Computed values

Task: estimate the r²SCAN+rVV10 result for LiInI [I4/mmm].
Answer: energy of formation -0.9 eV/atom

Task: estimate the r²SCAN+rVV10 result for Pd$_{4}$Zn$_{3}$I [I4/mmm].
Answer: net moment 0.0 μB/atom

Q: What does r2SCAN give for NaCaTi$_{2}$VSiO$_{10}$ [C2]?
A: The calculated least direct gap is 3.29 eV.

Task: estimate the r²SCAN+rVV10 result for CsSnSb [P63mc].
Answer: calculated band gap 0.5 eV